Within r²SCAN ΔSCF on r²SCAN+rVV10 geometries, a C atom (bonded to H and 2 C; one of 5 alike) of intact adsorbed aniline on hydroxylated α-Al2O3(0001), with 5.1 terminal OH and 5.1 bridging OH per nm² (coverage 0.73 per nm²) (remark: not checked against measurements; at best metastable, as a reacted form is lower; a bond of the surface opens) is found to have a core-level C 1s binding-energy shift (relative to C bonded to H and 2 C in gaseous aniline, a mean over 5 such atoms) of 1.33 eV, an initial-state part of the C 1s shift (relative to C bonded to H and 2 C in gaseous aniline, a mean over 5 such atoms) of 2.04 eV and a final-state (screening) part of the C 1s shift (relative to C bonded to H and 2 C in gaseous aniline, a mean over 5 such atoms) of -0.71 eV.
Within RPBE ΔSCF on r²SCAN+rVV10 geometries, a C atom (bonded to H and 2 C, and to Ru of the surface; C-C 1.43 to 1.46 Å, C-surface Ru 2.22 Å) of intact adsorbed Ru(acac)3 on Ru(0001) (clean surface) (adsorbed at an areal density of 0.63/nm²) (remark: not checked against measurements; partly dissociated, with a bond stretched by over 18%) is found to have a core-level C 1s binding-energy shift (relative to C bonded to 4 H in gaseous CH4, after adding the adsorbate-free surface's work function) of -1.95 eV.
A C atom (in C3H7O; bonded to 3 H and C; C-C 1.52 Å) of reacted iPrOH (split into C3H7O (on Al) and H (on N)) on clean AlN(10-10) slab (adsorbed at an areal density of 1.08/nm²) was studied in HSE06 ΔSCF on r²SCAN+rVV10 geometries (remark: not checked against measurements; other products may be lower), where its core-level C 1s binding-energy shift (relative to C bonded to 3 H and C in gaseous iPrOH, a mean over 2 such atoms) equals -1.17 eV.
A C atom (bonded to H and 2 C, and to Pd of the surface; one of 5 alike) of intact adsorbed aniline on Pd(111) (clean surface) (adsorbed at an areal density of 0.95/nm²) was studied in PBEsol ΔSCF on r²SCAN+rVV10 geometries (remark: not checked against measurements), where its core-level C 1s binding-energy shift (relative to C bonded to H and 2 C in gaseous aniline, a mean over 5 such atoms, after adding the adsorbate-free surface's work function) equals -0.22 eV.
Within PBEsol ΔSCF on r²SCAN+rVV10 geometries, a C atom (in C4H13HfN2O; bonded to 3 H and N; one of 4 alike) of the adsorbed product of the step O-Hf(NMe2)3* + H2O → O-Hf(NMe2)2(OH)* + HNMe2 (earlier: Hf(NMe2)4 binds at O-H and loses NMe2 as HNMe2) on hydroxylated monoclinic ZrO2(001) surface (7.5 bridging OH/nm²) (adsorbed at an areal density of 0.93/nm²) (remark: not checked against measurements; the product may have lower forms) is found to have a core-level C 1s binding-energy shift (relative to C bonded to 3 H and N in gaseous Hf(NMe2)4, a mean over 8 such atoms) of -0.48 eV.
Within r²SCAN ΔSCF on HSE06 geometries, a C atom (bonded to 1 C at 1.65 Å and 3 Si at 1.92 to 1.94 Å; bonded to the added C; 3.8 Å into the 4H-SiC from the interface) at C on Si's site (charge 0; 3.7 Å into the 4H-SiC from the interface) in a stack of nitrided SiO2 on 4H-SiC(11-20) (remark: atoms' shifts narrowly missed their lab check; one small model of the interface) is found to have a core-level C 1s binding-energy shift (relative to the same atom without the defect) of 0.65 eV.
A C atom (in C2H5O; bonded to 2 H, O and C) of the adsorbed product of the step OH* + EtOH → OEt* + H2O on β-phase Ga2O3 (010) facet with a hydroxyl layer of 5.8 terminally bound and 5.8 bridge-bonded OH per nm² (adsorbed at an areal density of 0.73/nm²) was studied in HSE06 ΔSCF on r²SCAN+rVV10 geometries (remark: not checked against measurements; the product may have lower forms), where its core-level C 1s binding-energy shift (relative to C bonded to 2 H, O and C in gaseous EtOH) equals -1.39 eV.
Within HSE06 ΔSCF on r²SCAN+rVV10 geometries, a C atom (bonded to 3 H and Al, and to Si of the surface) of intact adsorbed AlMe2(OiPr) on β-Si3N4 (0001) surface without adsorbates (adsorbed at an areal density of 0.67/nm²) (remark: not checked against measurements; the surface is metastable, as it has a lower form; at best metastable, as a reacted form is lower) is found to have a core-level C 1s binding-energy shift (relative to C bonded to 3 H and Al in gaseous AlMe2(OiPr)) of 1.61 eV.
Within PBEsol ΔSCF on r²SCAN+rVV10 geometries, a C atom (in C5H7NiO2; bonded to O and 2 C; one of 2 alike) of the adsorbed product of the step Si-H* + Ni(acac)2 → Si-Ni(acac)* + Hacac on H-terminated Si(100)-(2×1) (one H per dimer atom) (adsorbed at an areal density of 0.85/nm²) (remark: not checked against measurements; the product may have lower forms; less sure, as electrons probably drifted into a level that the hole pulls down) is found to have a core-level C 1s binding-energy shift (relative to C bonded to O and 2 C in gaseous Ni(acac)2) of -1.14 eV.
Within PBEsol ΔSCF on r²SCAN+rVV10 geometries, a C atom (in C6H18N3Ti; bonded to 2 H, N and C; one of 2 alike) of the adsorbed product of the step N-Ti(NEtMe)3* + NH3 → N-Ti(NH2)(NEtMe)2* + HNEtMe (earlier: Ti(NEtMe)4 binds at N-H and loses NEtMe as HNEtMe) on (111) surface of TiN with a full NH overlayer where the next nitrogen layer would lie (adsorbed at an areal density of 1.08/nm²) (remark: not checked against measurements; an idealized termination; the product may have lower forms; the hole is probably overscreened in this small cell) is found to have a core-level C 1s binding-energy shift (relative to C bonded to 2 H, N and C in gaseous Ti(NEtMe)4, after adding the adsorbate-free surface's work function) of -2.11 eV.
A C atom (in a molecule with no bond to the surface; bonded to 2 H, N and C; one of 2 alike) of intact adsorbed SiMe3(NEt2) on α-cristobalite SiO2(101) surface with 4.9 single silanol groups per nm² (adsorbed at an areal density of 0.61/nm²) was studied in r²SCAN ΔSCF on r²SCAN+rVV10 geometries (remark: not checked against measurements), where its core-level C 1s binding-energy shift (relative to C bonded to 2 H, N and C in gaseous SiMe3(NEt2)) equals -0.04 eV.
Within r²SCAN ΔSCF on r²SCAN+rVV10 geometries, a C atom (bonded to 3 H and B; one of 2 alike) of intact adsorbed BMe3 on hydroxylated (-111) face of monoclinic-phase HfO2 bearing 2.3 terminal and 2.3 bridging OH groups per square nanometer (adsorbed at an areal density of 0.76/nm²) (remark: not checked against measurements) is found to have a core-level C 1s binding-energy shift (relative to C bonded to 3 H and B in gaseous BMe3) of -1.97 eV, an initial-state part of the C 1s shift (relative to C bonded to 3 H and B in gaseous BMe3) of -0.85 eV and a final-state (screening) part of the C 1s shift (relative to C bonded to 3 H and B in gaseous BMe3) of -1.12 eV.
Within RPBE ΔSCF on r²SCAN+rVV10 geometries, a C atom (in C11H10Co2O5; bonded to 2 C and 2 Co) of the adsorbed product of the step CCTBA → CO* + C11H10Co2O5* (CCTBA dissociates at its Co-C bond) on Cu(111) (clean surface) (adsorbed at an areal density of 1.14/nm²) (remark: not checked against measurements; the product may have lower forms) is found to have a core-level C 1s binding-energy shift (relative to C bonded to 2 C and 2 Co in gaseous CCTBA, after adding the adsorbate-free surface's work function) of -1.69 eV.
A C atom (bonded to 3 H and C) of intact adsorbed EtNH2 on clean NiAl(110) slab (adsorbed at an areal density of 1.08/nm²) was studied in r²SCAN ΔSCF on r²SCAN+rVV10 geometries (remark: not checked against measurements; the hole is probably overscreened in this small cell; a charge-transfer final state, so the main line may lie higher), where its core-level C 1s binding-energy shift (relative to C bonded to 3 H and C in gaseous EtNH2, after adding the adsorbate-free surface's work function) equals 0.49 eV and its final-state (screening) part of the C 1s shift (relative to C bonded to 3 H and C in gaseous EtNH2, after adding the adsorbate-free surface's work function) equals -1.25 eV.
Within PBEsol ΔSCF on r²SCAN+rVV10 geometries, a C atom (in C11H18OTi; bonded to 3 C and Ti; one of 5 alike) of the adsorbed product of the step O-H* + O-Ti(C5Me5)(OMe)2* → (O)2Ti(C5Me5)(OMe)* + MeOH (earlier: Ti(C5Me5)(OMe)3 binds at O-H and loses OMe as MeOH) on hydroxylated anatase TiO2(001) at a terminal OH coverage of 4.7 nm⁻² (adsorbed at an areal density of 0.78/nm²) (remark: not checked against measurements; the real surface's full reconstruction is left out; the product may have lower forms) is found to have a core-level C 1s binding-energy shift (relative to C bonded to 3 C and Ti in gaseous Ti(C5Me5)(OMe)3) of 0.24 eV.
A C atom (in C8H13Pt; bonded to H, 2 C and Pt; one of 2 alike) of reacted Pt(MeCp)Me3 (split into C8H13Pt (on Ga and N) and CH3 (on Ga)) on clean GaN(10-10) slab (adsorbed at an areal density of 1.01/nm²) was studied in PBEsol ΔSCF on r²SCAN+rVV10 geometries (remark: not checked against measurements; other products may be lower), where its core-level C 1s binding-energy shift (relative to C bonded to H, 2 C and Pt in gaseous Pt(MeCp)Me3, a mean over 4 such atoms) equals -0.43 eV.
Within r²SCAN ΔSCF on r²SCAN+rVV10 geometries, a C atom (in C4H10Al; bonded to 3 H and C; one of 2 alike) of reacted AlEt3 (split into C4H10AlCl (with Cl from the slab, with no bond to the surface) and C2H5 (on Si)) on Si0.5Ge0.5(100)-(2×1), with one Cl on each dimer atom (coverage 0.82 per nm²) (remark: not checked against measurements; one random arrangement of the alloy; other products may be lower) is found to have a core-level C 1s binding-energy shift (relative to C bonded to 3 H and C in gaseous AlEt3) of -1.19 eV, an initial-state part of the C 1s shift (relative to C bonded to 3 H and C in gaseous AlEt3) of 0.03 eV and a final-state (screening) part of the C 1s shift (relative to C bonded to 3 H and C in gaseous AlEt3) of -1.22 eV.
Within RPBE ΔSCF on r²SCAN+rVV10 geometries, a C atom (bonded to H and 2 C, and to Ta of the surface; C-C 1.37 to 1.49 Å, C-surface Ta 2.78 Å; one of 2 alike) of intact adsorbed pyridine on bare, distorted (100) surface of cubic TaN (adsorbed at an areal density of 0.65/nm²) (remark: not checked against measurements; the thin slab distorts; the surface is metastable, as it has a lower form; the slab is probably too thin, so it may be 0.4 eV off) is found to have a core-level C 1s binding-energy shift (relative to C bonded to H and 2 C in gaseous pyridine, the lower in binding energy of 2 such, after adding the adsorbate-free surface's work function) of -2.91 eV.
A C atom (bonded to O and Co, and to Ir of the surface; one of 4 alike) of intact adsorbed dicobalt hexacarbonyl tert-butylacetylene on bare Ir(111) (coverage 0.63 per nm²) was studied in r²SCAN ΔSCF on r²SCAN+rVV10 geometries (remark: not checked against measurements; partly dissociated, with a bond stretched by over 18%; at best metastable, as a reacted form is lower), where its core-level C 1s binding-energy shift (relative to C bonded to O and Co in gaseous CCTBA, a mean over 6 such atoms, after adding the adsorbate-free surface's work function) equals -2.04 eV, its initial-state part of the C 1s shift (relative to C bonded to O and Co in gaseous CCTBA, a mean over 6 such atoms, after adding the adsorbate-free surface's work function) equals 0.60 eV and its final-state (screening) part of the C 1s shift (relative to C bonded to O and Co in gaseous CCTBA, a mean over 6 such atoms, after adding the adsorbate-free surface's work function) equals -2.64 eV.
Within r²SCAN ΔSCF, a defect pair of As incorporated on the Si sublattice and a vacancy on the Si sublattice (AsSi–VSi) in 4H-silicon carbide (4H polytype, charge -3, on the Si site with 4 C at 1.88 to 1.89 Å and the Si site with 4 C at 1.89 to 1.90 Å, atom: C with 2 Si at 1.79 Å and 1 As at 1.82 Å, 1.8 Å from the defect) (remark: such values missed their lab check) is found to have a core-level C 1s binding-energy shift (relative to the same site in the perfect crystal) of -2.08 eV, a core-level C 1s binding-energy shift (relative to the mean over C's sites in the perfect crystal) of -2.10 eV, an initial-state part of the C 1s shift (relative to the same site in the perfect crystal) of -1.85 eV and a final-state (screening) part of the C 1s shift (relative to the same site in the perfect crystal) of -0.23 eV.
A C atom (in C6H6N; bonded to H and 2 C, and to Mo of the surface; C-C 1.43 to 1.45 Å, C-surface Mo 2.39 Å) of the adsorbed product of the step aniline → NHPh* + H* (aniline dissociates at a bond to H) on Mo(110) (clean surface) (adsorbed at an areal density of 0.89/nm²) was studied in PBEsol ΔSCF on r²SCAN+rVV10 geometries (remark: not checked against measurements; the product may have lower forms), where its core-level C 1s binding-energy shift (relative to C bonded to H and 2 C in gaseous aniline, C-C 1.39 to 1.40 Å, after adding the adsorbate-free surface's work function) equals -0.59 eV.
Within PBEsol ΔSCF on r²SCAN+rVV10 geometries, a C atom (in C2H5; bonded to 2 H and C, and to 3 Ta of the surface) of reacted GaEt3 (split into C2H5Ga (on Ta), C2H5 (on Ta), C2H4 (on Ta) and H (on Ta)) on bare Ta(110) (coverage 0.81 per nm²) (remark: not checked against measurements; other products may be lower) is found to have a core-level C 1s binding-energy shift (relative to C bonded to 2 H, C and Ga in gaseous GaEt3, after adding the adsorbate-free surface's work function) of 0.10 eV.
Within r²SCAN ΔSCF on r²SCAN+rVV10 geometries, a C atom (in C3H8AlO2; bonded to 3 H and C; one of 2 alike) of the adsorbed product of the step O-AlMe(OiPr)* + H2O → O-Al(OH)(OiPr)* + CH4 (earlier: AlMe2(OiPr) monomer binds at O-H and loses Me as CH4) on (0001) face of hexagonal-phase La2O3 after hydroxylation, with OH at an areal density of 10.0 nm⁻² (adsorbed at an areal density of 0.83/nm²) (remark: not checked against measurements; one of several forms of this termination; the surface is metastable, as it has a lower form; the product may have lower forms; a little less sure, as it converged slowly) is found to have a core-level C 1s binding-energy shift (relative to C bonded to 3 H and C in gaseous AlMe2(OiPr)) of -1.51 eV and a final-state (screening) part of the C 1s shift (relative to C bonded to 3 H and C in gaseous AlMe2(OiPr)) of -1.15 eV.
A C atom (bonded to 2 H, C and Ga; C-C 1.52 Å, C-Ga 2.07 Å) of intact adsorbed GaEt3 on bare (100)-oriented germanium surface with asymmetric dimers in a primitive (2×2) pattern (adsorbed at an areal density of 0.78/nm²) was studied in PBEsol ΔSCF on r²SCAN+rVV10 geometries (remark: not checked against measurements; at best metastable, as a reacted form is lower), where its core-level C 1s binding-energy shift (relative to C bonded to 2 H, C and Ga in gaseous GaEt3) equals -1.36 eV.